Calculations on an O atom (bonded to 4 Zn at 1.90 to 2.00 Å) in amorphous In-Zn-O with In:Zn = 1:2 (defect-free, quenched sample 1) with DFT (r2SCAN) (remark: such values missed their lab check; a learned potential made the glass) yield a quadrupole coupling C_Q of ¹⁷O of -1.78 MHz and a field-gradient asymmetry η of 0.53.